Relaxed structures from a DFT study of interstitial O near the interface of amorphous Al2O3 on monolayer MoS2

They can include metastable forms and reference structures, such as a clean host or a free molecule. Learned potentials proposed many of the starting structures, and made any amorphous part.

A periodic cell (Al60H8Mo16O95S32, charge -2), relaxed in HSE06+D3(BJ):
211
Lattice="12.6898 0 0 0 10.9897 0 0 0 19.6064" pbc="T T T"
S 3.639 1.704 1.637
S 5.217 4.437 1.648
S 11.558 4.439 1.642
S 0.457 7.184 1.613
S 3.641 7.177 1.629
S 6.802 7.186 1.647
S 9.957 7.197 1.637
S 2.058 9.933 1.632
S 5.228 9.938 1.637
S 11.524 9.94 1.643
S 0.436 1.723 1.686
S 6.807 1.7 1.652
S 9.964 1.701 1.651
S 2.036 4.438 1.659
S 8.384 4.439 1.653
S 8.384 9.943 1.651
Mo 0.442 9.016 3.145
Mo 2.047 0.787 3.164
Mo 5.217 0.781 3.178
Mo 8.386 0.781 3.194
Mo 11.548 0.779 3.183
Mo 0.451 3.548 3.21
Mo 3.628 3.527 3.187
Mo 6.8 3.526 3.196
Mo 9.975 3.532 3.191
Mo 2.045 6.279 3.166
Mo 5.215 6.268 3.183
Mo 8.386 6.272 3.185
Mo 11.558 6.283 3.156
Mo 3.643 9.007 3.162
Mo 6.805 9.02 3.184
Mo 9.966 9.022 3.188
S 0.456 1.695 4.72
S 3.626 1.686 4.708
S 6.796 1.692 4.734
S 9.977 1.699 4.727
S 5.21 4.44 4.73
S 8.387 4.444 4.734
S 2.047 4.464 4.728
S 11.551 4.482 4.713
S 0.454 7.197 4.695
S 3.627 7.188 4.713
S 6.798 7.187 4.722
S 9.981 7.187 4.71
S 2.032 9.916 4.651
S 5.212 9.935 4.715
S 8.386 9.936 4.735
S 11.567 9.932 4.71
H 1.728 10.62 6.669
O 11.642 3.336 7.279
H 3.15 2.322 7.367
O 2.182 2.619 7.38
H 7.799 7.677 7.522
O 2.155 10.897 7.483
O 11.613 6.597 7.613
O 10.501 9.163 7.622
O 8.472 7.01 7.666
O 12.288 0.618 7.846
O 9.334 1.783 7.788
O 4.642 2.045 7.784
H 9.378 3.797 7.793
O 0.68 8.871 7.835
O 6.634 4.45 7.913
O 0.947 5.304 8.04
Al 11.037 1.929 8.057
O 9.488 4.706 8.115
O 3.776 4.778 8.1
Al 11.749 4.867 8.054
Al 10.196 7.553 8.104
Al 11.949 9.861 8.21
Al 1.253 1.334 8.281
Al 0.714 7.091 8.265
O 2.613 7.539 8.294
Al 5.194 3.627 8.368
O 4.413 9.932 8.449
Al 2.078 4.048 8.502
Al 7.909 5.432 8.473
O 5.433 7.236 8.471
Al 2.443 9.348 8.455
Al 5.058 0.624 8.709
Al 3.924 6.431 8.711
O 6.739 1.056 9.118
Al 8.482 1.407 9.227
O 0.591 2.771 9.31
Al 5.421 8.708 9.322
O 2.367 1.077 9.682
O 11.628 4.808 9.843
O 10.134 7.184 9.818
O 10.949 1.896 9.892
O 0.219 7.302 9.986
O 11.971 9.875 9.992
O 9.318 0.067 10.085
O 5.269 3.412 10.168
O 2.662 3.773 10.173
O 7.745 5.963 10.193
O 6.799 9.37 10.176
O 2.108 9.619 10.232
O 4.827 0.531 10.531
O 3.669 6.179 10.508
O 8.01 2.557 10.555
Al 11.873 3.231 10.583
Al 1.709 2.39 10.682
Al 11.535 6.369 10.687
Al 11.208 0.3 10.759
Al 6.211 1.924 10.798
Al 3.106 0.071 10.933
O 4.597 8.597 10.891
Al 0.533 8.837 10.878
Al 8.182 10.108 10.959
Al 4.014 4.488 11.073
Al 8.932 7.067 11.182
O 0.146 0.843 11.424
Al 6.875 5.502 11.63
Al 3.38 7.564 11.603
O 9.101 8.79 11.673
Al 5.621 9.963 11.678
O 7.062 0.169 11.948
O 0.517 3.199 11.857
Al 8.879 3.08 11.956
O 10.591 3.501 11.957
O 10.25 6.228 12.049
O 1.721 7.928 12.134
O 2.626 1.659 12.172
O 5.346 4.965 12.239
O 12.571 5.683 12.231
O 12.011 8.413 12.292
O 3.89 10.323 12.431
O 10.594 10.802 12.438
O 5.891 2.28 12.571
O 7.743 4.269 12.613
O 2.87 4.404 12.639
O 7.72 6.744 12.58
Al 10.441 9.072 12.828
Al 0.749 1.532 12.899
Al 10.96 4.904 13.005
O 8.849 1.796 13.138
Al 1.001 4.425 13.078
Al 0.415 7.17 13.098
O 6.221 9.034 13.127
O 3.981 7.15 13.3
Al 7.107 1.255 13.536
Al 3.203 2.728 13.604
Al 6.109 3.815 13.615
Al 10.334 1.025 13.652
O 1.424 0.05 13.818
Al 3.154 10.867 13.86
Al 3.363 5.617 13.987
Al 8.132 5.716 13.966
O 12.008 1.533 14.08
O 1.483 2.865 14.144
O 1.528 5.885 14.14
Al 4.9 8.441 14.088
O 9.663 4.796 14.23
O 12.18 4.338 14.276
O 9.466 8.705 14.341
O 4.361 3.894 14.439
O 12.062 7.167 14.646
O 3.753 1.325 14.652
O 6.595 5.252 14.719
Al 7.484 9.167 14.662
O 6.948 10.926 14.733
O 6.897 2.618 14.757
O 3.681 9.537 14.92
O 11.739 9.792 15.005
Al 0.28 10.976 15.122
O 9.779 0.442 15.166
Al 12.606 2.84 15.356
O 6.024 8.262 15.418
Al 0.072 5.65 15.613
O 8.508 6.587 15.57
Al 10.189 7.106 15.639
O 3.633 5.857 15.787
Al 9.937 4.343 15.945
Al 10.045 9.792 15.938
Al 12.534 8.406 15.988
O 10.817 2.818 16.193
Al 4.46 4.34 16.183
O 1.178 9.639 16.224
O 0.525 1.323 16.27
O 11.026 5.657 16.346
O 8.252 9.632 16.337
Al 4.105 1.46 16.39
Al 7.054 2.772 16.509
O 0.692 4.129 16.451
Al 7.145 5.532 16.473
Al 2.907 9.55 16.491
Al 7.09 0.038 16.559
Al 9.867 1.394 16.626
O 0.965 7.018 16.58
O 8.368 4.151 16.697
O 10.858 8.322 16.716
O 5.762 1.331 16.838
O 3.391 3.044 16.801
O 5.948 4.11 16.976
O 8.178 1.456 17.079
Al 2.636 6.63 17.075
Al 5.602 8.085 17.104
O 3.039 0.226 17.2
O 3.662 8.144 17.278
O 10.556 0 17.452
Al 1.992 3.85 17.584
O 6.381 6.667 17.568
O 5.976 9.788 17.627
Al 1.39 0.811 17.684
H 11.327 10.862 18.025
O 2.598 5.326 18.192
H 5.488 10.216 18.333
O 1.577 2.394 18.557
O 0.367 10.873 18.702
H 0.648 10.142 19.246
H 1.089 2.4 19.395

A periodic cell (Al60H8Mo16O95S32, charge +1, net moment 1 μB), relaxed in HSE06+D3(BJ):
211
Lattice="12.6898 0 0 0 10.9897 0 0 0 19.6064" pbc="T T T"
S 3.601 1.641 1.58
S 6.771 1.641 1.585
S 9.937 1.637 1.592
S 0.404 1.652 1.643
S 2.004 4.384 1.606
S 5.181 4.385 1.581
S 8.353 4.385 1.586
S 11.531 4.382 1.585
S 0.427 7.128 1.567
S 3.606 7.126 1.577
S 6.769 7.131 1.586
S 9.933 7.139 1.581
S 2.027 9.873 1.588
S 5.189 9.879 1.582
S 8.354 9.882 1.588
S 11.503 9.88 1.591
Mo 2.016 0.724 3.115
Mo 5.183 0.724 3.116
Mo 8.35 0.723 3.125
Mo 11.516 0.713 3.133
Mo 3.597 3.471 3.123
Mo 6.766 3.472 3.121
Mo 9.942 3.475 3.124
Mo 2.015 6.221 3.113
Mo 5.182 6.212 3.12
Mo 8.354 6.215 3.119
Mo 11.527 6.222 3.105
Mo 0.412 8.958 3.099
Mo 3.61 8.952 3.115
Mo 6.771 8.965 3.12
Mo 9.935 8.964 3.128
Mo 0.419 3.487 3.153
S 3.602 1.633 4.642
S 11.517 4.413 4.643
S 0.424 7.136 4.639
S 9.945 7.13 4.647
S 2.003 9.858 4.607
S 0.425 1.634 4.661
S 6.763 1.641 4.658
S 9.937 1.64 4.654
S 2.021 4.404 4.663
S 5.181 4.383 4.655
S 8.352 4.387 4.657
S 3.601 7.128 4.656
S 6.769 7.133 4.654
S 5.185 9.882 4.654
S 8.352 9.88 4.664
S 11.53 9.867 4.655
H 1.946 10.591 6.618
H 8.149 7.555 6.951
H 3.189 2.306 7.283
O 2.236 2.62 7.331
O 11.402 3.541 7.334
H 9.106 2.621 7.458
O 2.292 10.882 7.468
O 10.582 9.187 7.648
O 11.636 6.611 7.691
O 12.358 0.664 7.842
O 4.691 1.964 7.781
O 6.398 4.608 7.77
O 8.466 7.13 7.753
O 9.44 1.831 7.905
O 0.772 8.899 7.863
O 3.805 4.756 8.119
Al 11.987 4.932 8.129
O 1.057 5.353 8.067
Al 1.361 1.301 8.231
Al 11.283 2.071 8.211
O 7.816 4.385 8.185
Al 10.236 7.607 8.204
Al 12.029 9.891 8.233
Al 0.783 7.152 8.313
O 2.739 7.558 8.317
Al 5.103 3.522 8.433
O 4.565 9.849 8.449
Al 2.112 4.012 8.514
Al 2.548 9.36 8.491
Al 7.232 6.049 8.617
O 5.636 7.075 8.608
Al 5.167 0.564 8.724
Al 3.955 6.387 8.781
O 6.817 1.093 9.141
O 0.559 2.799 9.171
Al 8.527 1.447 9.402
Al 5.544 8.675 9.395
O 2.364 1.092 9.673
O 11.567 4.861 9.859
O 10.102 7.238 9.899
O 10.964 1.952 9.978
O 0.238 7.326 10.006
O 12.046 9.921 10.011
O 9.375 0.085 10.136
O 5.282 3.403 10.189
O 2.647 3.725 10.178
O 6.886 9.372 10.241
O 2.18 9.639 10.247
O 7.578 6.241 10.347
O 4.857 0.533 10.52
O 3.685 6.155 10.535
Al 1.603 2.357 10.669
O 8.02 2.571 10.676
Al 11.762 3.345 10.727
Al 11.268 0.313 10.821
Al 11.524 6.439 10.762
Al 6.223 1.914 10.879
O 4.668 8.547 10.913
Al 0.592 8.854 10.914
Al 3.125 0.136 10.967
Al 3.991 4.455 11.128
Al 8.242 10.14 11.06
Al 8.928 7.174 11.327
O 0.224 0.914 11.398
Al 3.421 7.555 11.648
Al 5.638 9.961 11.74
O 0.49 3.254 11.837
Al 6.836 5.648 11.813
O 9.166 8.87 11.828
O 7.062 0.204 11.981
O 10.542 3.58 12.045
Al 8.834 3.149 12.089
O 10.243 6.273 12.11
O 1.761 7.934 12.14
O 2.623 1.671 12.163
O 12.563 5.711 12.248
O 5.321 4.976 12.287
O 12.056 8.431 12.307
O 3.909 10.341 12.432
O 10.661 10.855 12.487
O 5.878 2.299 12.627
O 2.87 4.394 12.65
O 7.708 4.347 12.697
O 7.747 6.826 12.763
Al 0.775 1.545 12.934
Al 10.552 9.132 13.003
Al 1 4.443 13.099
Al 10.947 4.985 13.102
Al 0.459 7.178 13.126
O 8.837 1.824 13.216
O 6.214 9.05 13.186
O 4.009 7.142 13.331
Al 7.093 1.272 13.614
Al 3.208 2.725 13.623
Al 10.334 1.065 13.704
Al 6.092 3.835 13.687
O 1.425 0.049 13.822
Al 3.16 10.852 13.878
Al 3.378 5.609 14.023
O 12.012 1.563 14.085
O 1.478 2.873 14.137
Al 8.113 5.752 14.116
O 1.552 5.895 14.138
Al 4.909 8.426 14.155
O 12.183 4.366 14.304
O 9.647 4.841 14.315
O 4.344 3.902 14.477
O 9.481 8.674 14.451
O 3.751 1.319 14.664
O 12.091 7.167 14.655
Al 7.488 9.166 14.738
O 6.882 2.638 14.817
O 6.559 5.27 14.814
O 6.96 10.929 14.788
O 3.655 9.515 14.935
O 11.734 9.769 14.912
Al 0.259 10.981 15.115
O 9.799 0.445 15.208
Al 12.593 2.856 15.383
O 6.03 8.263 15.483
Al 0.065 5.665 15.653
O 8.478 6.594 15.72
Al 10.144 7.145 15.743
O 3.634 5.864 15.824
Al 9.923 4.374 16.031
Al 12.543 8.4 15.974
Al 10.04 9.81 16.001
O 10.807 2.842 16.218
Al 4.454 4.347 16.232
O 0.504 1.323 16.268
O 1.136 9.669 16.265
Al 4.098 1.462 16.409
O 11.024 5.695 16.398
O 8.256 9.645 16.407
O 0.686 4.138 16.469
Al 2.883 9.548 16.51
Al 7.084 0.044 16.622
Al 7.041 2.777 16.577
Al 7.111 5.534 16.593
O 0.976 7.033 16.598
Al 9.86 1.418 16.663
O 3.38 3.042 16.823
O 8.353 4.156 16.779
O 10.903 8.369 16.759
O 5.752 1.334 16.881
O 8.175 1.462 17.128
O 5.928 4.108 17.056
Al 2.638 6.631 17.111
O 3.028 0.224 17.203
Al 5.584 8.099 17.17
O 3.644 8.159 17.317
O 10.58 0.028 17.479
Al 1.983 3.847 17.601
Al 1.373 0.796 17.677
O 6.335 6.677 17.671
O 5.97 9.804 17.682
H 11.336 10.919 18.072
O 2.583 5.321 18.227
H 5.412 10.268 18.309
O 1.544 2.381 18.556
H 0.483 9.918 18.806
O 0.417 10.87 18.788
H 1.011 2.402 19.362

A periodic cell (Al60H8Mo16O94S32), relaxed in r2SCAN+rVV10:
210
Lattice="12.6898 0 0 0 10.9897 0 0 0 19.6064" pbc="T T T"
S 3.683 1.668 1.575
S 6.857 1.673 1.567
S 10.03 1.671 1.574
S 2.094 4.419 1.585
S 5.271 4.416 1.568
S 8.443 4.42 1.564
S 11.624 4.422 1.562
S 0.518 7.177 1.561
S 3.693 7.162 1.565
S 6.856 7.164 1.572
S 10.02 7.177 1.567
S 2.109 9.912 1.585
S 5.274 9.912 1.568
S 8.442 9.912 1.571
S 11.589 9.91 1.599
S 0.488 1.678 1.652
Mo 2.104 0.752 3.145
Mo 5.273 0.754 3.126
Mo 8.438 0.755 3.125
Mo 3.689 3.501 3.133
Mo 6.859 3.504 3.127
Mo 10.035 3.516 3.123
Mo 5.272 6.244 3.13
Mo 8.444 6.247 3.124
Mo 2.103 6.259 3.124
Mo 11.618 6.258 3.109
Mo 0.507 8.999 3.131
Mo 3.693 8.99 3.128
Mo 6.86 9 3.128
Mo 10.019 8.999 3.144
Mo 11.599 0.748 3.153
Mo 0.506 3.524 3.158
S 0.505 1.675 4.709
S 3.693 1.663 4.684
S 6.856 1.673 4.688
S 10.019 1.688 4.678
S 2.108 4.437 4.692
S 5.276 4.412 4.689
S 8.448 4.418 4.689
S 11.607 4.454 4.675
S 0.511 7.166 4.682
S 3.688 7.163 4.689
S 6.859 7.165 4.684
S 10.033 7.161 4.682
S 2.1 9.896 4.681
S 5.273 9.913 4.684
S 8.436 9.919 4.699
S 11.611 9.905 4.705
H 8.258 7.04 6.804
H 8.976 1.721 6.991
O 11.174 3.513 7.225
H 3.139 0.127 7.265
H 3.223 2.302 7.388
O 2.247 2.6 7.386
O 2.273 10.885 7.623
O 8.481 6.897 7.736
O 10.445 9.065 7.703
O 9.438 1.484 7.797
O 4.747 2.101 7.804
O 11.561 6.436 7.758
O 12.307 0.576 7.855
O 3.952 4.913 7.942
O 1.023 5.307 7.943
O 0.55 8.813 7.851
O 6.718 4.585 7.976
Al 11.221 2.034 8.123
O 5.034 10.066 8.117
Al 2.318 4.18 8.224
Al 11.982 4.687 8.189
Al 10.175 7.459 8.223
Al 0.566 7.043 8.267
O 2.682 7.601 8.28
Al 11.848 9.867 8.251
Al 1.237 1.389 8.369
Al 5.315 3.677 8.36
Al 2.168 9.287 8.432
O 5.659 7.192 8.5
Al 7.119 6.095 8.636
Al 5.367 0.695 8.665
Al 3.997 6.523 8.706
O 0.183 2.745 9.031
O 6.932 1.25 9.21
Al 5.634 8.839 9.186
Al 8.718 1.517 9.464
O 2.238 1.309 9.845
O 10.6 1.938 9.844
O 2.686 3.964 9.897
O 11.561 4.687 9.931
O 10.049 7.127 9.931
O 0.155 7.25 10.004
O 11.934 9.903 10.058
O 5.36 3.519 10.184
O 2.001 9.721 10.162
O 9.297 10.976 10.198
O 6.899 9.352 10.271
O 4.828 0.548 10.443
O 7.502 6.218 10.374
O 3.815 6.235 10.484
O 4.563 8.72 10.601
O 8.093 2.662 10.717
Al 11.853 2.992 10.686
Al 10.994 0.231 10.833
Al 11.476 6.263 10.758
Al 3.081 0.091 10.871
Al 6.324 1.998 10.874
Al 2.141 2.701 10.949
Al 0.473 8.799 10.903
Al 4.09 4.516 11.001
Al 8.206 10.08 11.163
Al 8.901 7.111 11.353
O 12.337 1.189 11.454
Al 3.466 7.693 11.527
Al 5.609 10.011 11.605
O 0.648 3.258 11.777
Al 6.749 5.677 11.866
O 9.153 8.789 11.888
O 7.038 0.266 11.956
O 1.78 7.975 12.01
O 10.633 3.453 12.133
O 10.183 6.156 12.133
Al 8.876 3.201 12.155
O 3.104 3.692 12.23
O 2.512 1.332 12.262
O 12.534 5.661 12.292
O 5.178 5.112 12.44
O 12.067 8.378 12.365
O 3.89 10.215 12.363
O 5.854 2.327 12.625
O 10.512 10.763 12.578
O 7.622 4.346 12.711
O 7.704 6.823 12.812
Al 0.656 1.5 12.866
Al 0.986 4.39 13.117
Al 10.959 4.917 13.129
Al 0.614 7.109 13.061
Al 10.555 9.046 13.069
O 6.257 9.124 13.082
O 4.113 7.336 13.175
O 8.793 1.849 13.264
Al 7.063 1.263 13.612
O 1.983 5.755 13.641
Al 10.291 1.068 13.718
Al 3.233 2.66 13.674
Al 3.024 10.883 13.709
Al 6.033 3.792 13.76
O 1.26 10.947 13.77
Al 3.789 5.709 13.879
O 11.969 1.564 14.143
O 1.472 2.851 14.123
Al 8.067 5.704 14.131
Al 4.898 8.625 14.056
O 9.598 4.755 14.323
O 12.23 4.401 14.391
O 4.251 3.935 14.5
O 9.483 8.523 14.515
O 3.75 1.238 14.626
O 12.453 7.096 14.669
Al 7.487 9.148 14.697
O 6.495 5.243 14.81
O 6.982 10.909 14.795
O 6.814 2.592 14.855
O 3.589 9.587 14.862
O 11.671 9.719 14.942
Al 0.198 10.946 15.137
O 9.781 0.446 15.246
Al 12.569 2.823 15.421
O 5.993 8.323 15.411
O 3.781 6.055 15.66
Al 12.617 5.638 15.839
O 8.348 6.511 15.785
Al 9.913 7.203 15.923
Al 12.562 8.343 15.978
Al 10.073 9.824 16.042
Al 9.813 4.345 16.058
O 1.119 9.612 16.223
O 0.498 1.292 16.295
O 10.766 2.853 16.273
Al 4.085 1.385 16.372
Al 4.228 4.429 16.387
O 10.887 5.732 16.398
O 8.279 9.586 16.401
Al 2.863 9.562 16.451
Al 6.942 2.721 16.622
O 0.607 4.111 16.578
Al 6.97 5.462 16.602
Al 7.084 10.981 16.641
Al 9.83 1.409 16.713
O 3.275 2.906 16.723
O 0.978 6.918 16.748
O 8.247 4.105 16.811
O 10.918 8.335 16.797
O 5.724 1.269 16.894
O 5.792 4.059 17.032
Al 2.721 6.653 16.967
Al 5.541 8.095 17.1
O 3.008 0.185 17.208
O 8.139 1.424 17.163
O 3.632 8.192 17.271
O 10.588 0.01 17.498
Al 1.976 3.732 17.589
O 6.215 6.649 17.634
Al 1.377 0.767 17.711
O 5.984 9.764 17.674
O 2.973 5.138 17.823
H 11.343 10.871 18.103
H 5.463 10.204 18.355
O 1.555 2.338 18.605
O 0.354 10.825 18.733
H 0.559 9.95 19.066
H 1.059 2.33 19.45
